Simulation summary

Compound, Space group, Case, Theory, Remark, Surface energy [J/m²]
BaIrCu, C2/m, "(100) slab, thickness t = 10.6 Å", rVV10, doubtful: it includes the strain energy of another functional's geometry, 0.72
InGaS₂Se, Cm, "(010) slab, thickness t = 7.6 Å", r2SCAN+SOC, doubtful: it includes the strain energy of another functional's geometry, 0.30
Pd2ZnIn, Fm-3m, "(110) surface, 8.9 Å film", DFT (LDA), -, 1.25
NbSe4, P4/mcc, "(100) surface, 11.8 Å film", DFT (r2SCAN), doubtful: it includes the strain energy of another functional's geometry, 0.12
Ga6PAs5, C2, "(100) surface, 6.0 Å film", HSE12, doubtful: it includes the strain energy of another functional's geometry, 0.75
ordered LaGa₀.₈Al₀.₂, P4/mmm, "(101) slab, thickness t = 7.3 Å", DFT (r2SCAN), -, 1.02
AlSnO₃, P3̄1m, "(101̄0) slab, thickness t = 8.6 Å", r2SCAN+D3(BJ)-ATM, -, 1.32
Ti₂Fe, I4/mmm, "(110) slab, thickness t = 10.4 Å", DFT-PBEsol, -, 2.12
Sr₂MgSn, Fm3̄m, "(110) slab, thickness t = 17.0 Å", rev-vdW-DF2, doubtful: it includes the strain energy of another functional's geometry, 0.58
Ba₄LaO₅, I4, "(100) slab, thickness t = 17.1 Å", vdW-DF3-opt1, doubtful: it includes the strain energy of another functional's geometry, 0.74
Sb₅Se₅S₂, C2/m, "(100) slab, thickness t = 19.7 Å", DFT-PBEsol, -, 0.34
La3Pt2NiSn3, P-62m, "(10-10) surface, 19.7 Å film", BEEF-vdW, doubtful: it includes the strain energy of another functional's geometry, 1.06
CoPdAu₂Sn₄, C2/m, "(010) slab, thickness t = 6.2 Å", WC, doubtful: it includes the strain energy of another functional's geometry, 1.15
NaLuO2, R-3m, "(10-10) surface, 4.8 Å film", DFT-PBEsol, -, 1.89
Cd₆S₂Se₃Te, P31m, "(101̄0) slab, thickness t = 19.3 Å", hybrid DFT (HSE06), -, 0.31
Ba2NiGe, R3m, "(11-20) surface, 4.3 Å film", PET-OMat-S (machine-learned potential), -, 0.43